formula; case; functional; remark; electric quadrupole coupling constant C_Q of the O-17 nucleus [MHz]; ηQ
am-Ga2O3; "O atom (bonded to 3 Ga; 2.85 Å from the defect) at interstitial H (charge -1; as a hydroxyl; nearest metals Ga at 2.4 Å, Ga at 2.6 Å, Ga at 2.6 Å, Ga at 2.7 Å and Ga at 2.8 Å)"; DFT-r2SCAN; "such values missed their lab check; a learned potential made the glass; metals trap two of the electrons; includes a lasting rearrangement of the glass"; 5.05; 0.70